Computed values

crystal & symmetry & case & theory & computed widest DOS gap near the Fermi level EF [eV] & computed occupied-unoccupied gap [eV] \\
\hline
Cd₃Zn₂S₄Te & Imm2 & V_Cd× center (site 1 of 3), periodic cell with 30 atoms & HSE06 hybrid DFT & 1.605 & 1.605 \\
SrCaZn2As3 & P-1 & neutral Zn-on-Ca antisite, 28-atom cell & HSE06 hybrid DFT & 0.836 & 0.836 \\